First-principles data

We ran HSE06 + SOC on hole carriers in Ba3As2P (P-62m) and found that its thermoelectric power (TEP) at 900 K with doping of 1e+18 per cubic centimetre is -50 μV/K, its thermoelectric power (TEP) at 900 K with doping of 1e+19 per cubic centimetre is 513 μV/K, its thermoelectric power (TEP) at 900 K with doping of 1e+20 per cubic centimetre is 342 μV/K and its thermoelectric power (TEP) at 900 K with doping of 1e+21 per cubic centimetre is 181 μV/K.

When hole carriers in AlCuTeS (Cc) is calculated with r²SCAN + SOC, the thermoelectric power (TEP) at 900 K with doping of 1e+18 per cubic centimetre is 688 μV/K, the thermoelectric power (TEP) at 900 K with doping of 1e+19 per cubic centimetre is 491 μV/K, the thermoelectric power (TEP) at 900 K with doping of 1e+20 per cubic centimetre is 304 μV/K and the thermoelectric power (TEP) at 900 K with doping of 1e+21 per cubic centimetre is 163 μV/K.

We ran r²SCAN + SOC on electrons in C8H10K2N2Zn (C2/c) (remark: The electrons are so heavy that they may hop rather than move in bands, which the calculation assumes) and found that its thermoelectric power (TEP) at 900 K with doping of 1e+18 per cubic centimetre is -777 μV/K, its thermoelectric power (TEP) at 900 K with doping of 1e+19 per cubic centimetre is -579 μV/K, its thermoelectric power (TEP) at 900 K with doping of 1e+20 per cubic centimetre is -380 μV/K and its thermoelectric power (TEP) at 900 K with doping of 1e+21 per cubic centimetre is -183 μV/K.

We ran r²SCAN + SOC on electrons in Hg2(H4TeO6)(H6TeO6)·2H2O (P-1) and found that its thermoelectric power (TEP) at 900 K with doping of 1e+18 per cubic centimetre is -704 μV/K, its thermoelectric power (TEP) at 900 K with doping of 1e+19 per cubic centimetre is -505 μV/K, its thermoelectric power (TEP) at 900 K with doping of 1e+20 per cubic centimetre is -307 μV/K and its thermoelectric power (TEP) at 900 K with doping of 1e+21 per cubic centimetre is -111 μV/K.

When holes in BaLaAuTe3 (Cmcm) is calculated with r²SCAN + SOC (remark: The undoped crystal's own electrons and holes change the coefficient by 10 μV/K or more up to 10¹⁸ per cm³ at 900 K, and the second set's often at heavier doping and lower temperature too. Those values hang on the gap, and on giving electrons and holes the same relaxation time. r2SCAN usually makes a gap too narrow. HSE06 gives these bands a gap of 1.17 eV), the thermoelectric power (TEP) at 900 K with doping of 1e+18 per cubic centimetre is 556 μV/K, the thermoelectric power (TEP) at 900 K with doping of 1e+19 per cubic centimetre is 399 μV/K, the thermoelectric power (TEP) at 900 K with doping of 1e+20 per cubic centimetre is 218 μV/K and the thermoelectric power (TEP) at 900 K with doping of 1e+21 per cubic centimetre is 76 μV/K.

We ran r²SCAN + SOC on hole carriers in chalcopyrite BeGeN2 and found that its thermoelectric power (TEP) at 900 K with doping of 1e+18 per cubic centimetre is 774 μV/K, its thermoelectric power (TEP) at 900 K with doping of 1e+19 per cubic centimetre is 575 μV/K, its thermoelectric power (TEP) at 900 K with doping of 1e+20 per cubic centimetre is 378 μV/K and its thermoelectric power (TEP) at 900 K with doping of 1e+21 per cubic centimetre is 191 μV/K.

When hole carriers in HgAg2SiS4 (I-42m) is calculated with HSE06 + SOC, the thermoelectric power (TEP) at 900 K with doping of 1e+18 per cubic centimetre is 729 μV/K, the thermoelectric power (TEP) at 900 K with doping of 1e+19 per cubic centimetre is 531 μV/K, the thermoelectric power (TEP) at 900 K with doping of 1e+20 per cubic centimetre is 335 μV/K and the thermoelectric power (TEP) at 900 K with doping of 1e+21 per cubic centimetre is 159 μV/K.

We ran HSE06 + SOC on conduction electrons in potassium tetrafluoroaurate (I4/mcm) and found that its thermoelectric power (TEP) at 900 K with doping of 1e+18 per cubic centimetre is -823 μV/K, its thermoelectric power (TEP) at 900 K with doping of 1e+19 per cubic centimetre is -624 μV/K, its thermoelectric power (TEP) at 900 K with doping of 1e+20 per cubic centimetre is -426 μV/K and its thermoelectric power (TEP) at 900 K with doping of 1e+21 per cubic centimetre is -226 μV/K.

We ran r²SCAN + SOC on holes in Sr4LaO(BO3)3 (Cm) and found that its thermoelectric power (TEP) at 900 K with doping of 1e+18 per cubic centimetre is 807 μV/K, its thermoelectric power (TEP) at 900 K with doping of 1e+19 per cubic centimetre is 609 μV/K, its thermoelectric power (TEP) at 900 K with doping of 1e+20 per cubic centimetre is 411 μV/K and its thermoelectric power (TEP) at 900 K with doping of 1e+21 per cubic centimetre is 212 μV/K.

When holes in LiZnPO4 (Pna21) is calculated with r²SCAN + SOC, the thermoelectric power (TEP) at 900 K with doping of 1e+18 per cubic centimetre is 835 μV/K, the thermoelectric power (TEP) at 900 K with doping of 1e+19 per cubic centimetre is 637 μV/K, the thermoelectric power (TEP) at 900 K with doping of 1e+20 per cubic centimetre is 439 μV/K and the thermoelectric power (TEP) at 900 K with doping of 1e+21 per cubic centimetre is 240 μV/K.

When conduction electrons in PrBa2SbO6 (R-3) is calculated with HSE06, the thermoelectric power (TEP) at 900 K with doping of 1e+18 per cubic centimetre is -638 μV/K, the thermoelectric power (TEP) at 900 K with doping of 1e+19 per cubic centimetre is -441 μV/K, the thermoelectric power (TEP) at 900 K with doping of 1e+20 per cubic centimetre is -254 μV/K and the thermoelectric power (TEP) at 900 K with doping of 1e+21 per cubic centimetre is -99 μV/K.

We ran HSE06 + SOC on conduction electrons in ordered inverse spinel zinc orthostannate (P4_122) and found that its thermoelectric power (TEP) at 900 K with doping of 1e+18 per cubic centimetre is -464 μV/K, its thermoelectric power (TEP) at 900 K with doping of 1e+19 per cubic centimetre is -270 μV/K and its thermoelectric power (TEP) at 900 K with doping of 1e+20 per cubic centimetre is -105 μV/K.

We ran HSE06 + SOC on conduction electrons in Ca2P2S6 (P2_1/c) and found that its thermoelectric power (TEP) at 900 K with doping of 1e+18 per cubic centimetre is -777 μV/K, its thermoelectric power (TEP) at 900 K with doping of 1e+19 per cubic centimetre is -579 μV/K, its thermoelectric power (TEP) at 900 K with doping of 1e+20 per cubic centimetre is -381 μV/K and its thermoelectric power (TEP) at 900 K with doping of 1e+21 per cubic centimetre is -187 μV/K.

We ran HSE06 + SOC on conduction electrons in Nb3ZrO6 (R-3) and found that its thermoelectric power (TEP) at 900 K with doping of 1e+18 per cubic centimetre is -760 μV/K, its thermoelectric power (TEP) at 900 K with doping of 1e+19 per cubic centimetre is -562 μV/K, its thermoelectric power (TEP) at 900 K with doping of 1e+20 per cubic centimetre is -363 μV/K and its thermoelectric power (TEP) at 900 K with doping of 1e+21 per cubic centimetre is -155 μV/K.

We ran r²SCAN + SOC on holes in La2Cu2O2TeSe (P4mm) and found that its thermoelectric power (TEP) at 900 K with doping of 1e+18 per cubic centimetre is 655 μV/K, its thermoelectric power (TEP) at 900 K with doping of 1e+19 per cubic centimetre is 458 μV/K, its thermoelectric power (TEP) at 900 K with doping of 1e+20 per cubic centimetre is 269 μV/K and its thermoelectric power (TEP) at 900 K with doping of 1e+21 per cubic centimetre is 120 μV/K.

We ran HSE06 + SOC on conduction electrons in SnSb2Te4 (R-3m) and found that its thermoelectric power (TEP) at 900 K with doping of 1e+18 per cubic centimetre is 70 μV/K, its thermoelectric power (TEP) at 900 K with doping of 1e+19 per cubic centimetre is -52 μV/K, its thermoelectric power (TEP) at 900 K with doping of 1e+20 per cubic centimetre is -183 μV/K and its thermoelectric power (TEP) at 900 K with doping of 1e+21 per cubic centimetre is -132 μV/K.

We ran HSE06 + SOC on conduction electrons in SnAg2BaSe2S2 (C2) and found that its thermoelectric power (TEP) at 900 K with doping of 1e+18 per cubic centimetre is -487 μV/K, its thermoelectric power (TEP) at 900 K with doping of 1e+19 per cubic centimetre is -294 μV/K, its thermoelectric power (TEP) at 900 K with doping of 1e+20 per cubic centimetre is -130 μV/K and its thermoelectric power (TEP) at 900 K with doping of 1e+21 per cubic centimetre is -67 μV/K.

We ran HSE06 on conduction electrons in HoLiS2 (R-3m) and found that its thermoelectric power (TEP) at 900 K with doping of 1e+18 per cubic centimetre is -653 μV/K, its thermoelectric power (TEP) at 900 K with doping of 1e+19 per cubic centimetre is -455 μV/K, its thermoelectric power (TEP) at 900 K with doping of 1e+20 per cubic centimetre is -261 μV/K and its thermoelectric power (TEP) at 900 K with doping of 1e+21 per cubic centimetre is -100 μV/K.

We ran r²SCAN + SOC on hole carriers in calcium pyroniobate (Fd-3m) and found that its thermoelectric power (TEP) at 900 K with doping of 1e+18 per cubic centimetre is 817 μV/K, its thermoelectric power (TEP) at 900 K with doping of 1e+19 per cubic centimetre is 619 μV/K, its thermoelectric power (TEP) at 900 K with doping of 1e+20 per cubic centimetre is 420 μV/K and its thermoelectric power (TEP) at 900 K with doping of 1e+21 per cubic centimetre is 223 μV/K.

We ran r²SCAN + SOC on hole carriers in HgP2 (P6_3/mmc) (remark: The undoped crystal's own electrons and holes change the coefficient by 10 μV/K or more up to 10¹⁹ per cm³ at 600 K and up to 10²⁰ at 900 K, and the second set's often at heavier doping and lower temperature too. Those values, of which some even have their sign reversed, hang on the gap, and on giving electrons and holes the same relaxation time. r2SCAN usually makes a gap too narrow. HSE06 gives these bands a gap of 0.27 eV) and found that its thermoelectric power (TEP) at 900 K with doping of 1e+18 per cubic centimetre is -67 μV/K, its thermoelectric power (TEP) at 900 K with doping of 1e+19 per cubic centimetre is 90 μV/K, its thermoelectric power (TEP) at 900 K with doping of 1e+20 per cubic centimetre is 294 μV/K and its thermoelectric power (TEP) at 900 K with doping of 1e+21 per cubic centimetre is 179 μV/K.

We ran HSE06 + SOC on holes in delafossite LuAgO2 (R-3m) and found that its thermoelectric power (TEP) at 900 K with doping of 1e+18 per cubic centimetre is 825 μV/K, its thermoelectric power (TEP) at 900 K with doping of 1e+19 per cubic centimetre is 627 μV/K, its thermoelectric power (TEP) at 900 K with doping of 1e+20 per cubic centimetre is 429 μV/K and its thermoelectric power (TEP) at 900 K with doping of 1e+21 per cubic centimetre is 233 μV/K.

We ran r²SCAN + SOC on conduction electrons in tetragonal arsenic pentoxide and found that its thermoelectric power (TEP) at 900 K with doping of 1e+18 per cubic centimetre is -519 μV/K, its thermoelectric power (TEP) at 900 K with doping of 1e+19 per cubic centimetre is -323 μV/K and its thermoelectric power (TEP) at 900 K with doping of 1e+20 per cubic centimetre is -144 μV/K.

We ran HSE06 on hole carriers in rhombohedral neodymium oxyfluoride and found that its thermoelectric power (TEP) at 900 K with doping of 1e+18 per cubic centimetre is 798 μV/K, its thermoelectric power (TEP) at 900 K with doping of 1e+19 per cubic centimetre is 600 μV/K, its thermoelectric power (TEP) at 900 K with doping of 1e+20 per cubic centimetre is 402 μV/K and its thermoelectric power (TEP) at 900 K with doping of 1e+21 per cubic centimetre is 203 μV/K.

We ran r²SCAN + SOC on conduction electrons in ZnCaGe (P-6m2) (remark: The undoped crystal's own electrons and holes change the coefficient by 10 μV/K or more up to 10²¹ per cm³ at 300 K, up to 10²¹ at 600 K and up to 10²¹ at 900 K, and the second set's often at heavier doping and lower temperature too. Those values, of which some even have their sign reversed, hang on the overlap, and on giving electrons and holes the same relaxation time. r2SCAN can close a real gap. HSE06 gives these bands no gap) and found that its thermoelectric power (TEP) at 900 K with doping of 1e+18 per cubic centimetre is 3 μV/K, its thermoelectric power (TEP) at 900 K with doping of 1e+19 per cubic centimetre is 3 μV/K, its thermoelectric power (TEP) at 900 K with doping of 1e+20 per cubic centimetre is 2 μV/K and its thermoelectric power (TEP) at 900 K with doping of 1e+21 per cubic centimetre is -1 μV/K.